Computed values

Ru2AuAl3 (P4/mmm)
functional: DFT (PBEsol)
elastic tensor component C33: 330.6 GPa
elastic tensor component C44: 90.30 GPa
isotropically averaged Drude plasma energy: 5.181 eV
intraband plasma frequency ωp (E ∥ ab): 5.614 eV
intraband plasma frequency ωp (E ∥ c): 4.184 eV
⟨ρλ⟩ (orientational average): 14.98 10⁻¹⁶ Ω m²

TiTaS3Se (P3m1)
functional: rVV10
elastic tensor component C33: 50.18 GPa
elastic tensor component C44: 13.06 GPa
Poisson's ratio (Hill): 0.245